Within DFT (r2SCAN), tetragonal Al₅Ni₂RuTi₂ (P4/mmm) is found to have a near-Fermi-level density of states (DOS, window half-width ≈ 0.2 eV) of 0.585 states/eV per atom. Within DFT (r2SCAN), tetragonal WCo₂Si₂ (I4/mmm) is found to have a near-Fermi-level density of states (DOS, window half-width ≈ 0.2 eV) of 0.671 states/eV per atom. Within DFT-PBEsol, orthorhombic Al₃Co₃WTa (Pmm2) is found to have a near-Fermi-level density of states (DOS, window half-width ≈ 0.2 eV) of 0.838 states/eV per atom, an electron spin polarization in an energy window around E_F of -1.76 %, a largest atomic spin magnetic moment of 0.389 μ_B, a magnetocrystalline anisotropy energy (positive for an easy axis) of -0.015 meV atom⁻¹, a MCA energy density (+ easy axis, − easy plane) of -0.178 MJ/m³ and an element-resolved orbital moment for the most magnetic element of 0.014 μ_B. MoAl5 (R32) was studied in DFT (LDA), where its near-Fermi-level density of states (DOS, window half-width ≈ 0.2 eV) equals 0.264 states/eV per atom. hexagonal Co₃Ir (P6̄m2) was studied in DFT-PBEsol (remark: not the ground state; doubtful: the average over energy may be far from the value at the Fermi level itself, and can even change the other way), where its near-Fermi-level density of states (DOS, window half-width ≈ 0.2 eV) equals 1.236 states/eV per atom. Within DFT-PBEsol, trigonal ordered Cs₀.₅Li₀.₅Ag₂Bi (P3m1) is found to have a near-Fermi-level density of states (DOS, window half-width ≈ 0.2 eV) of 0.340 states/eV per atom. Within hybrid DFT (HSE06), orthorhombic PtNp (Cmcm) is found to have a near-Fermi-level density of states (DOS, window half-width ≈ 0.2 eV) of 0.531 states/eV per atom, an electron spin polarization in an energy window around E_F of 11.25 % and a largest atomic spin magnetic moment of 3.785 μ_B. Within hybrid DFT (HSE06), tetragonal Ga₃Ir₂Fe (P4/mmm) is found to have a near-Fermi-level density of states (DOS, window half-width ≈ 0.2 eV) of 0.166 states/eV per atom, a Hill shear modulus of 109.8 GPa, a VRH-averaged elastic modulus E of 285.3 GPa, a C11 of 394.5 GPa, a C12 of 152.2 GPa and a C13 of 160.2 GPa.